Calculated properties

Calculations on rhombohedral Ni$_3$GeO$_8$ (No. 166) with r²SCAN yield a bulk modulus B of 128 GPa.